Calculated properties

orthorhombic CsTaS3 in No. 62 was studied in r²SCAN with spin–orbit coupling, where its valence-band spin splitting Δv equals 0.00 meV, its valence-band spin-splitting constant equals 0.00 eV Å, its spin splitting of the conduction band equals 0.00 meV and its spin-splitting strength α in the conduction band equals 0.00 eV Å. rhombohedral BiAsSe3 in No. 160 was studied in r²SCAN+rVV10 shifted to the HSE06 gap, where its ordinary refractive index at 589 nm equals 6.64 and its refractive index nc at 589 nm equals 5.65. orthorhombic Hg2TaF6 in No. 65 was studied in r²SCAN+rVV10, where its volume-specific absorption cross-section σ_abs/V of a small sphere in H₂O (400–700 nm) equals 33 μm²/μm³ and its volume-specific absorption cross-section σ_abs/V of a small sphere in H₂O (700–1350 nm) equals 0.59 μm²/μm³. Cu2SbSe3 in C2/m was studied in r²SCAN+rVV10, where its unscreened plasma frequency equals 2.06 eV, its rms electron group velocity at EF equals 2.59 ×10⁵ m/s, its ρλ equals 32.7 ×10⁻¹⁶ Ω m², its smallest intraband plasma frequency equals 1.46 eV, its plasma frequency along the direction where it is highest equals 2.84 eV and its product of bulk resistivity and mean free path (ρ0λ) along the optimal axis equals 18.3 ×10⁻¹⁶ Ω m². triclinic AgRe2O8 in No. 2 was studied in r²SCAN+rVV10, where its ΔHf equals -1.40 eV/atom. orthorhombic C11H6As2Fe3O9 in No. 36 was studied in r²SCAN+rVV10, where its 4s-projected electron count per As site in the occupied bands equals 1.5, its normalized first moment of the occupied As 4s projected density of states about the VBM equals -10.45 eV, its 4p-projected electron count per As site in the occupied bands equals 3.2, its normalized first moment of the occupied As 4p projected density of states about the VBM equals -2.54 eV, its 2p-projected electron count per O site in the occupied bands equals 4.4 and its normalized first moment of the occupied O 2p projected density of states about the VBM equals -6.15 eV. Within r²SCAN+rVV10, orthorhombic BaPdThSe3 in No. 63 is found to have a density-of-states mass of conduction electrons of 2.2 m₀, a CB effective density of states at 300 K of 8.4e+19 cm^-3, a CB1–CB2 separation of 0.00 eV, a mh* of 1.3 m₀, a valence-band density-of-states effective mass of 2.0 m₀ and an effective density of states at the valence band edge at 300 K of 7.2e+19 cm^-3. monoclinic La13Gd3O24 in No. 5 was studied in r2SCAN meta-GGA, where its 46 component of the elastic stiffness tensor in Voigt notation equals 0.5 GPa. Cs5Nb2S4Cl9 in Immm was studied in r²SCAN+rVV10, where its hole mass along the a-axis equals 0.94 m₀. monoclinic Zr4CoPdAs2 in No. 6 was studied in r2SCAN meta-GGA, where its density of states at the Fermi level equals 0.54 per eV per atom. orthorhombic NaPbCl3 in No. 63 was studied in r²SCAN+rVV10 shifted to the HSE06 gap, where its refractive index na at 589 nm equals 1.98, its refractive index for 589 nm light polarised parallel to the b-axis equals 2.00 and its refractive index nc at 589 nm equals 1.97. tetragonal Ta4W in No. 87 was studied in r2SCAN meta-GGA, where its volume-specific absorption cross-section σ_abs/V of a small sphere in H₂O (400–700 nm) equals 15 μm²/μm³ and its volume-specific absorption cross-section σ_abs/V of a small sphere in H₂O (700–1350 nm) equals 5.5 μm²/μm³.